First-principles data

Formula; Symmetry; System; Theory; Remark; Magnetization M [μB/atom]
AgNiP; F-43m; on the lattice of CuNiP; LAK; -; 0.00
RuTiAl; I4mm; -; GGA-PBEsol; doubtful: it relaxed to a cell whose proportions differ from the given one's by over 8%; 0.21